Simulation summary

| Formula | Space group | System | Functional | Remark | Result |
|---|---|---|---|---|---|
| reaction SiBr* + H* → HBr* + Si* on Si-terminated tetragonal WSi2(112) | - | - | rev-vdW-DF2 | this method missed its lab check | E_act vs. separately adsorbed reactants 1.41 eV |
| bare (0001) face of ruthenium | - | reaction [C6H17N2Si]* + RuCpEt(CO)2 → [C6H17N2Si]Ru(C5H5)Et(CO)* + CO (RuCpEt(CO)2 = dicarbonyl(cyclopentadienyl)(ethyl)ruthenium) at a full inhibitor layer of bis(dimethylamino)dimethylsilane (bound by SiMe2(NMe2)2 → SiC6H17N2* + ½ H2; 1.9 per nm²), 1.57 nm² cell | rev-vdW-DF2//r2SCAN+rVV10 | not checked against measurements | ΔE_rxn (separated reactants → adsorbed products) 1.43 eV; ΔE_rxn (separated reactants → separated products) 1.47 eV |
| H2O adsorbate on Si–H-functionalized α-cristobalite SiO2(101) (Si–H: 4.9 nm⁻²) | - | coverage 0.61 per nm², intact | r2SCAN+rVV10 | - | shortest H···acceptor distance in an O-H···O hydrogen bond from the adsorbate 2.09 Å; largest O-H bond length change upon adsorption 0.005 Å |
| freestanding (011)-oriented Hf0.5Zr0.5O2 thin film 8 cation layers thick, cut from the ferroelectric orthorhombic Pca2_1 phase | - | polar axis c, Hf and Zr in alternate planes, with 1 HF taken up on each face per 37 Å² cell | r2SCAN+rVV10 | not checked against measurements; it may have no barrier to the lower form; sensitive to the arrangement of H; only metastable | vacuum level difference between the polar faces (positive minus negative) -1.93 eV |
| bare TiN(100) versus amorphous Si3N4 with 4.3 NH2 and 4.3 NH per nm² | - | initial uptake of tricarbonyl(trimethylenemethane)ruthenium after the inhibitor aniline (100 Pa; a layer with a one-molecule gap in each cell wherever it stays), precursor at 10 Pa | transition-state theory on rev-vdW-DF2//r2SCAN+rVV10 (no better than guessing on published processes) | this method missed its lab check on sticking probabilities; first steps on ideal surfaces, not a film's selectivity; one patch of a glass that a learned potential made; the limits are for a further step that takes 1 s or no time; the slab has a lower form; this approach missed its lab check on selectivity; uptake on TiN(100) is rough | lower-bound log₁₀ uptake-rate ratio, TiN(100)/Si3N4, at 150 °C -12.4; lower-bound log₁₀ uptake-rate ratio, TiN(100)/Si3N4, at 250 °C -12.5; lower-bound log₁₀ uptake-rate ratio, TiN(100)/Si3N4, at 350 °C -12.6; upper end of the estimated range of log10 of the TiN(100)-to-Si3N4 uptake rate ratio at 150 °C 1.0; upper end of the estimated range of log10 of the TiN(100)-to-Si3N4 uptake rate ratio at 250 °C 1.8; upper end of the estimated range of log10 of the TiN(100)-to-Si3N4 uptake rate ratio at 350 °C 1.2 |
| amorphous indium gallium oxide (In:Ga = 1:1 in atomic ratio) with interstitial hydrogen | - | 180-atom sample no. 6, Fermi level at the conduction band minimum, against ½H2 | DD-PBE0 | a learned potential made the glass; not checked against measurements | E_f at the most stable site (q = +1) -0.65 eV; energy of formation at the most favourable site (charge -1, only the hydride included at -1) 0.56 eV |
| indium gallium zinc oxide | P2/m | Zn–Zn complex (Zn_Ga–Zn_Ga), Ga and Zn ordered in rows, charge +1, spin 3/2, about Cs symmetry, nucleus: O with 3 Zn at 2.00 to 2.01 Å, with the most spin | HSE06 | - | ¹⁷O A_iso -17.9 MHz; ¹⁷O dipolar hyperfine coupling T (A∥ = a_iso + 2T) -41.4 MHz; ¹⁷O quadrupole coupling constant -13.6 MHz; EFG asymmetry parameter η 0.01; spin-up minus spin-down electron count in the atom's Voronoi cell 0.831 electrons; s-projected spin magnetization within the atom's PAW sphere 0.013 electrons |
| copper | Fm-3m | step along [011] on the (100) surface, unreconstructed, one layer high, from the vicinal (11 -1 1) surface with terraces 13.9 Å wide | LDA on rescaled PBEsol geometries | the same calculation in r2SCAN+rVV10 missed its lab check | step formation energy E_step per unit cell along the step 170 meV; E_step per unit length 68.0 meV/Å |
| aqueous half-reaction [Cu(NCS)(H2O)5]⁺ + e⁻ ⇌ [Cu(NCS)(H2O)3] + 2 H2O | - | ligand, in any protonation state: thiocyanate | ωB97M-V/SMD//B3LYP-D4 with no outer waters and a literature proton hydration energy | this method missed its lab check; the method's mean absolute error on like measurements is 0.49 V | standard half-cell reduction potential versus SHE 0.75 V |
| O + Tl system (two neutral atoms in free space) | - | lowest electronic state found | scalar-relativistic r2SCAN | - | E_HOMO at R = 0.5 Å -3.64 eV; E_HOMO at R = 0.6 Å -3.46 eV; E_HOMO at R = 0.7 Å -2.93 eV; E_HOMO at R = 0.8 Å -1.82 eV; E_HOMO at R = 0.9 Å -1.92 eV; E_HOMO at R = 1 Å -2.00 eV |
| hydroxylated m-HfO2(-111) with terminal and bridging OH coverages of 2.3 and 2.3 nm⁻² | - | surface O atom (bonded to Hf, and to Hf of the adsorbate; 0.1 Å above the adsorbate-free surface's top heavy atom) beside the adsorbed product of the step O-H* + O-Hf(OH)3* → (O)2Hf(OH)2* + H2O (earlier: HfCl4 binds at O-H and loses Cl as HCl, then H2O replaces the grafted group's Cl with OH, releasing HCl (three times)), coverage 0.76 per nm² | HSE06 ΔSCF on r2SCAN+rVV10 geometries | its lab check passed, but had no case like this; the product may have lower forms | O 1s core-electron binding energy (CEBE) from the adsorbate-free substrate's vacuum level on a scale anchored to one measured line 535.03 eV; ΔEB(O 1s) relative to the substrate line -0.16 eV |
| O(2×1)/Mo(110) with threefold-hollow adsorption at θ_O = 0.5 | - | C atom (bonded to H and 2 N) of intact adsorbed imidazole, coverage 0.89 per nm² | r2SCAN on r2SCAN+rVV10 geometries | at best metastable, as a reacted form is lower | ground-state Bader charge of C 1.04 e; Bader charge on core-ionised C, counting the hole's positive charge -0.28 e; change in adsorbate Bader electron population from the ground state to the core-hole state (overestimates electron transfer) 0.81 |